First-principles data

We ran HSE06 on a (1 1 0) slab of MgHN in Ama2, No. 40 (7.0 Å film) and found that its computed bandgap energy is 3.21 eV.

We ran LDA on a Ni-for-Rh substitution in PuRh$_{2}$ in Fd$\bar{3}$m, No. 227 (1 in 16) and found that its energy of substitution is 0.13 eV.

When a slab cut parallel to the (010) plane of Sr$_{2}$CuGe$_{2}$ (about 9 Å thick (on the ordered crystal's own axes)) is calculated with PBEsol, the lattice constant a is 11.04 Å, the lattice parameter b is 11.40 Å, the average nearest-neighbor distance ⟨d$_{NN}$⟩ is 2.672 Å and the thickness d from the bottommost to the topmost atom is 6.950 Å.

When a Ge-for-Co substitution in Mn$_{2}$CoAl in F$\bar{4}$3m, No. 216 (1 in 8) is calculated with r2SCAN+rVV10, the computed occupied-unoccupied gap is 0.000 eV.

We ran PBEsol on a neutral O interstitial defect in LiCaGaF$_{6}$ in P312, No. 149 (27-atom cell, from the pure elements) and found that its E$_{f}$ is 2.57 eV.

When a Sb-for-Si substitution in Zr$_{3}$GeSi in C2/m, No. 12 (1 in 6) is calculated with HSE06, the energy of substitution is 0.50 eV.

When a (1 0 0) slab of CaMnAsH in P4/nmm, No. 129 (3.8 Å film) is calculated with PBEsol, the z$_{max}$ − z$_{min}$ of the slab's atomic positions is 2.351 Å and the minimum atomic pair distance r$_{min}$ is 2.201 Å.

We ran HSE06 on In$_{3}$Ga$_{2}$PAs$_{4}$ in Cm, No. 8 and found that its computed bandgap energy is 0.79 eV.

When a (1 0 0) slab of Mg$_{3}$SSe$_{2}$ in Immm, No. 71 (3.8 Å film) is calculated with HSEsol, the computed minimum direct energy gap is 2.994 eV.

We ran HISS on a (11$\bar{2}$0) slab of BaNi$_{3}$ in R$\bar{3}$m, No. 166 (6.1 Å film) and found that its computed bandgap energy is 0.00 eV.

When a Br-for-S substitution (next to 2 Ti and 1 Zr) in ZrTiS$_{4}$ in C2/m, No. 12 (1 in 24) is calculated with LDA (remark: doubtful), the total spin moment per cell is 0.014 μB and the max. atomic spin moment m$_{s}$ is 0.003 μB.

We ran PBEsol+U on ScCrO$_{4}$ in I4$_{1}$/amd, No. 141 and found that its DOS near E$_{F}$ (about ±0.4 eV) is 0.121 states/eV per atom, its near-E$_{F}$ spin polarization is 99.96 % and its max. atomic spin moment m$_{s}$ is 1.046 μB.

We ran PBEsol on a neutral Pd monovacancy (12-fold site) in NpPd$_{5}$Al$_{2}$ in Fmmm, No. 69 (32-atom cell) and found that its DOS near E$_{F}$ (about ±0.4 eV) is 1.109 states/eV per atom, its total spin moment per cell is 0.000 μB and its max. atomic spin moment m$_{s}$ is 3.349 μB.

We ran HSE06 on BaTi$_{2}$HfO$_{6}$ in Pmn2$_{1}$, No. 31 and found that its computed max. energy gap near E$_{F}$ is 2.292 eV, its computed occupied-unoccupied gap is 2.164 eV and its max. atomic spin moment m$_{s}$ is 0.737 μB.

We ran HSE06 on a Zn-for-Ni substitution (5-fold site) in TiNi$_{2}$Si$_{3}$ in I4/mmm, No. 139 (1 in 16) and found that its energy of substitution is 3.05 eV.

When HfTi$_{3}$Mn$_{2}$ in P4/mmm, No. 123 is calculated with PBEsol, the lowest zone-center optical phonon frequency (negative if imaginary) is 48.84 1/cm.